DFT results

formula  system  theory  remark  result
SeZn  Zn-site Sn, net spin 1 μB at charge +1 and 0 μB at charge 0  hybrid DFT (HSE06)  such barriers missed their lab check, and real ones can be far lower  classical electron trapping barrier from configuration-coordinate potential energy curves, defect charge +1 before capture 0.16 eV; electron capture barrier from Marcus theory (initial charge state +1) 0.16 eV; classical barrier for hole capture at charge state 0 (configuration-coordinate diagram) 0.97 eV; Marcus barrier for hole capture in charge state 0 0.70 eV
silver solute at the Σ7 CSL symmetric tilt boundary (321)[-111] in fcc iridium  one solute atom per 0.83 nm²  DFT-PBEsol  only its sign in r2SCAN was checked against measurements  Δ(2γ_int) per solute atom in the Rice-Wang model, solute in the as-cleaved position (negative = embrittling) -1.07 eV
OH-containing Si_3≡Si dangling-bond site near the HfSiO$_{4}$/Si(001) interface  0.6 Å into the Si from interface 2, the lower (001) face of Si against HfSiO4  HISS  one site in one model; the site was built around H, so may be tight; a lower structure may be missing; its depth differs with its charge; not checked against measurements  binding energy with respect to a gas-phase OH radical, positive when bound, with charge q = 0 before and after 4.79 eV; OH dissociation energy to the free OH radical, Fermi level at the valence-band edge of silicon 4.59 eV; binding energy relative to an isolated OH radical (positive if bound), E$_{F}$ at the middle of the Si gap 4.79 eV; OH binding energy vs. the free radical, positive when bound, E$_{F}$ at the Si CBM 4.59 eV
AlN  complex formed by Al-site Ge and Al-site Zr, charge -1, spin 1/2, about Cs symmetry, nucleus: Ge with 3 N at 1.98 to 2.00 Å and 1 Zr at 2.60 Å, part of the defect, 2.6 Å from the atom with the most spin  PBEsol on HSE06 geometries  the isotropic part lacks core polarization  isotropic hyperfine coupling A$_{iso}$ of the ⁷³Ge nucleus 49.0 MHz; b(⁷³Ge) (hyperfine tensor with A∥ = a + 2b) -4.01 MHz
aqueous cleavage of the Sn-O bond of Sn(CH3)(OH)2-OSn(OH)2CH3 (a cluster model of a tin-oxo resist) by two HF  3 further explicit waters, etchant at 1 mol/L, its parts already together, a path on which the metal first binds the new group  ωB97M-V/SMD//B3LYP-D4  this method missed its lab check; the metal has fewer neighbors than in many solids, so may react far more easily than its film; the metal may hold too few waters; ωB97M-V's barriers on metals are below measured ones; forms with a further bridge, which can be much lower, were left out  gas-phase electronic contribution to the activation free energy at 25 °C -32.4 kJ mol⁻¹; solvation contribution to the Gibbs free energy of activation (implicit solvent, 25 °C) 62.4 kJ mol⁻¹; zero-point vibrational energy (ZPVE) contribution to the Gibbs energy of activation at 25 °C 3.6 kJ mol⁻¹; ΔH‡_thermal (25 °C, excl. ZPE) -2.8 kJ mol⁻¹; entropic contribution (−TΔS‡) to the Gibbs free energy of activation at 25 °C 5.2 kJ mol⁻¹
subsurface interstitial N under the Si/Ti-terminated Ti5Si3(0001) surface  2.1 N atoms/nm², most stable site 2.15 to 4.3 Å deep  rev-vdW-DF2  -  lowest of three vibrational eigenfrequencies with only the N atom free to move 466 cm^-1; median of the three nitrogen vibration frequencies in the rigid-lattice approximation 481 cm^-1; highest of the three vibrational frequencies of N (host atoms fixed) 487 cm^-1
hydroxylated α-Al$_{2}$O$_{3}$(0001) substrate with 5.1 × 10¹⁴ terminal and 5.1 × 10¹⁴ bridging OH groups per cm²  N atom (in C4H13N2Si; bonded to 2 C and Si) of the adsorbed product of the step O-H* + SiH(NMe2)3 → O-SiH(NMe2)2* + HNMe2, coverage 0.73 per nm²  PBEsol ΔSCF on r²SCAN+rVV10 geometries  not checked against measurements; the product may have lower forms  N 1s core-level shift relative to N bonded to 2 C and Si in gas-phase SiH(NMe2)3 0.08 eV
Si(100)-(2×1), with one OH and one H on each dimer, and every OH on the same side of the row  band of the C-H stretch of CH2 bonded to C and N (the lower in wavenumber of 2 such; one mode per cell) at the reacting site after the step O-H* + Hf(NEtMe)4 → O-Hf(NEtMe)3* + HNEtMe, 1.2 nm² cell  DFT-PBEsol  not checked against measurements; the product may have lower forms  IR intensity per cell with the field normal to the surface 10 km/mol